First-principles data

formula & space group & theory & remark & undoped carriers of each sign (300 K) [per cm³] & undoped carriers of each sign (600 K) [per cm³] & undoped carriers of each sign (900 K) [per cm³] \\
\hline
AuGeY & P6₃mc & r2SCAN + SOC & The undoped crystal's own electrons and holes change the coefficient by 10 μV/K or more up to 10²⁰ per cm³ at 300 K, up to 10²⁰ at 600 K and up to 10²⁰ at 900 K, and the second set's often at heavier doping and lower temperature too. Those values, of which some even have their sign reversed, hang on the overlap, and on giving electrons and holes the same relaxation time. r2SCAN can close a real gap. HSE06 gives these bands no gap & 1.8e+20 & 2.5e+20 & 3.4e+20 \\